First-principles data

At the r2SCAN meta-GGA level, tetragonal Zn3GaO4 in I-42m, no. 121 shows a net spin moment of 0.00 μB/atom.
According to DD-r2SCANH with spin-orbit coupling, BeGeTeO6 in P42nm has a DD-r2SCANH minimum direct gap minus fundamental gap of 0.00 eV.
According to r2SCAN meta-GGA, orthorhombic Y3Si in Pnma, no. 62 has a formation energy from the elements of -0.50 eV atom⁻¹.
At the GGA-PBEsol level, trigonal Ti4Pt2C2N in P-3m1, no. 164 shows a formation energy from the elements of -1.07 eV atom⁻¹.
At the r2SCAN+D4 level, rhombohedral Al2SbSe in R3m, no. 160 shows an interlayer sliding barrier of 1.46 meV Å⁻² and an energy barrier for interlayer sliding at the more resistant gap if two exist of 1.46 meV Å⁻².
According to r2SCAN meta-GGA, orthorhombic Rb2CdSn2S4 in Iba2, no. 45 has a formation energy from the elements of -0.87 eV atom⁻¹.
According to r2SCAN meta-GGA, a (011)-oriented orthorhombic BaZnO2 surface in Cmcm, no. 63 has a r2SCAN energy change on adsorption of H2 without dissociation of -0.11 eV.
At the r2SCAN+rVV10 level, trigonal CaP2O6N2H6 in P-3, no. 147 shows a V/N of 9.5 Å³/atom.
At the r2SCAN meta-GGA level, monoclinic NaCu2Mn2V3O12 in C2/c, no. 15 (remark: the magnetic order is undecided) shows a maximum local moment m_max of 3.68 μ_B, a μ_0M of 0.39 T and an energy change from FM to the most stable non-FM ordering of -27 meV per magnetic atom.
According to r2SCAN meta-GGA, a (001)-oriented alpha-Sr2GeN2 surface has an ionization potential of 2.80 eV.
At the G₀W₀@r2SCAN level, beta-NaBH4 in P42/nmc, no. 137 shows a calculated E_g (G0W0) of 9.75 eV.
At the r2SCAN meta-GGA level, tetragonal Pt4Zn11Al in P4/mmm, no. 123 shows a V/N of 13.9 Å³/atom.
At the r2SCAN meta-GGA level, a neutral Cu vacancy in CuVS3 in Pmn21 (Cu-rich) shows a defect formation energy of 1.65 eV.
According to HSE06 hybrid DFT, monoclinic TlZnB5O10 in P21/c, no. 14 has a calculated band gap E_g of 3.66 eV.
According to r2SCAN+U+rVV10, a (01-1)-oriented triclinic FeVO4 surface has a surface energy γ of 0.61 J/m^2.
At the HSE06 hybrid DFT level, orthorhombic BiCu2SbS4 in Pmn21, no. 31 shows a calculated band gap E_g of 1.48 eV.